First-principles data

Q: What does r²SCAN give for L12 Pt3In (Pm-3m) (+1.6% biaxial strain in the (111) plane, other dimensions held)?
A: The electronic DOS g(EF) is 0.779 states/eV per atom and the mean Fermi velocity ⟨vF⟩ is 4.001 10⁵ m/s.

Q: What does GGA-PBEsol give for tetragonal Cs2AuSbCl6 (P4/mmm, tetragonal) (under an applied pressure of 2 GPa) (remark: doubtful)?
A: The electronic DOS g(EF) is 0.154 states/eV per atom.

Task: estimate the DFT-LDA result for cubic Ti (titanium) (Fm-3m, cubic).
Answer: electronic DOS g(EF) 1.586 states/eV per atom, mean Fermi velocity ⟨vF⟩ 3.824 10⁵ m/s, modulus of rigidity (Hill average) 35.03 GPa, isotropic Young's modulus in the Voigt–Reuss–Hill (VRH) scheme 95.94 GPa, elastic stiffness c11 145.6 GPa and elastic stiffness c12 110.6 GPa
Experimentally, Ti (P63/mmc) has a shear modulus of 43 GPa (approximate) and a Young's modulus of 105 GPa (293 K).

Q: What does PBE+rVV10L give for monoclinic Co3Al4 (C2/m, monoclinic)?
A: The electronic DOS g(EF) is 0.875 states/eV per atom.